According to PBE0-D3(BJ)//ωB97X-D3(BJ), the gas-phase dissociative electron attachment e⁻ + Al(OiPr)3 → Al(OiPr)2⁻ + OiPr (remark: not checked against measurements) has a thermodynamic energy threshold E$_{thr}$ at 0 K of 3.27 eV.